crystal  symmetry  case  method  remark  result
MoGeSi  Cmcm  -  GGA-PBE  -  V/N 14.5 Å³ per atom
PbSe (lead selenide)  -  two-dimensional (2D) nanosheet, both in-plane lattice constants changed by +2.4%  GGA-PBEsol  without LO-TO splitting  highest phonon wavenumber at q = 0 (without LO–TO splitting) 179 cm-1
ordered GeS₀.₅Se₀.₅  Pmn2₁, No. 31  under biaxial strain of +2.4% in the (010) plane  DFT-LDA  doubtful  directional harmonic mean hole mass ⟨1/mh*⟩⁻¹ 1.247 m₀
W2Hf2S3Te5  Pm  on the lattice of W2Mo2S3Te5  GGA-PBE  -  density of electronic states g(E) within roughly 0.4 eV on either side of the Fermi level 0.653 states/eV per atom
CsHfF₃  Pm3̄m, No. 221  -  GGA-PBE  doubtful  lowest zone-centre optic mode frequency (negative when imaginary) 74.01 cm-1
NaCoMn2O6  C2/m  -  PBE+U  -  highest spin moment of any atom 3.160 Bohr magnetons
Ti₂Nb₃CN₄  Immm, No. 71  under biaxial strain of -1.2% in the (010) plane  PET-OMAD-S (machine-learned potential)  -  V/N 10.0 Å³ per atom
W2VN3  P-6  -  GGA-PBEsol  -  ρ 12.50 g/cm³; mean nearest-neighbour (NN) spacing 2.010 Å; cell length a 5.039 Å; cell parameter along the c axis 2.783 Å; mean first-shell distance at the W site 2.058 Å
Ir₆TiSi₂  P6̄, No. 174  P = 9 GPa  GGA-PBE  -  density of electronic states g(E) within roughly 0.2 eV on either side of the Fermi level 0.817 states/eV per atom
TiW₂MoS₈  Pmm2, No. 25  -  PBE+D3(BJ)  -  V/N 17.5 Å³ per atom
TaNbW2  P2/m  +2% biaxial strain in the (001) plane  DFT-LDA  -  theoretical Eg 0.00 eV
Ni2In3  P-3m1  +1% biaxial strain in the (0001) plane  PET-OMat-S (machine-learned potential)  without LO-TO splitting  highest phonon wavenumber at q = 0 (without LO–TO splitting) 213 cm-1